W$_{2}$BiAgO$_{8}$ in C2/m, neutral point defect Va$_{\mathrm{W}}$ (4-fold site), 24-atom supercell by HSE06 (remark: doubtful) → calculated widest gap near the Fermi level 1.310 eV
InPdHf in P31m, point defect Hg$_{\mathrm{In}}$, substituted fraction x = 1/9 by r2SCAN → substitution energy 0.42 eV
Fe$_{2}$YLaCSi$_{2}$ in Cm by r2SCAN → transverse speed of sound in a polycrystal 3.364 km/s, elastic Debye temperature 435.9 K
Sc$_{8}$As$_{3}$Te$_{3}$Se in R$\bar{3}$m, neutral point defect Va$_{\mathrm{Te}}$, 30-site supercell, all Δμ = 0 relative to the elemental phases by r2SCAN → formation energy 3.64 eV
SnEuF$_{7}$ in P2$_{1}$, (001) face, 8.1 Å thick film by PBEsol → surface energy 0.48 J/m2
Sc2TiVO6 in R3 by LDA+U (remark: not the ground state) → largest spin moment on one atom 2.018 μB
AlTaNbW5 in Pm by RPA@r²SCAN → energy of mixing from AlTa2W5 and AlNb2W5 in the Pm structure 1.011 meV/atom
Au$_{2}$Cs$_{3}$Br in P4/mmm, (110) face, 5.9 Å thick film by HSE06 → calculated band gap 2.65 eV
Sc$_{2}$SbS in R3m, (11$\bar{2}$0) face, 7.4 Å thick film by PBEsol → density of states within about 0.2 eV of the Fermi level 0.529 states/eV per atom
Ga$_{2}$CuAuO$_{4}$ in P$\bar{6}$m2, (11$\bar{2}$0) face, 6.0 Å thick film by HISS+SOC → electron affinity 3.43 eV
Ga$_{4}$NP$_{3}$ in P3m1, (11$\bar{2}$0) face, 3.7 Å thick film by HSE06 → calculated band gap 3.21 eV
Ag$_{2}$Rb$_{2}$SeTe in P$\bar{6}$m2, neutral point defect Ag$_{\mathrm{i}}$, 24-atom supercell by HSE06 → calculated widest gap near the Fermi level 0.634 eV, calculated gap between filled and empty levels 0.000 eV